First-principles data

With B2GP-PLYP-D3(BJ)//ωB97X-D3(BJ), we obtain for the polar dissociation of an isolated SnClBr3 molecule to SnBr3⁺ and Cl⁻ by electron impact (remark: not checked against measurements) a thermochemical onset at 0 K of 8.13 eV.
With r2SCAN, we obtain for a Hf substitutional in alpha-titanium (P63/mmc, hexagonal) (remark: the same calculation in PBEsol missed its lab check) a trace of the relaxation volume tensor of 5.2 Å^3, a slope of the defect formation energy versus biaxial strain in the (001) plane (tensile positive) of -51 meV/% and a strain derivative of the defect formation energy under uniaxial tension along [100] of -16 meV/%.
With rev-vdW-DF2, we obtain for SiI3 adsorbed on Mo(111) (remark: some starts fell apart, so it may be short-lived) a net Bader charge of the adsorbate of -0.69 e, an adsorption-induced work function change at a coverage of one adsorbate per 1.2 nm² of -0.03 eV and a highest adsorbate normal-mode frequency (harmonic approximation) of 328 cm^-1.
With r2SCAN, we obtain for a random diamond-cubic Si0.5Ge0.5 alloy a mean QTAIM (Bader) charge of Si of 0.18 e and a mean QTAIM (Bader) charge of Ge of -0.18 e.